Compound	Case	Functional	Remark	Infrared intensity (per cell, summed over both in-plane directions) [km/mol]
α-cristobalite SiO2(101) with 4.9 single silanols per nm²	band of the torsion of OH bonded to Si (mixed with the Si-O stretch of OH bonded to Hf and Si; one mode per cell) at the reacting site after the step O-HfCl2(OH)* + H2O → O-HfCl(OH)2* + HCl (earlier: HfCl4 binds at O-H and loses Cl as HCl, then H2O replaces the grafted group's Cl with OH, releasing HCl), 1.6 nm² cell	PBEsol	not checked against measurements; the product may have lower forms; rough, from few k-points	100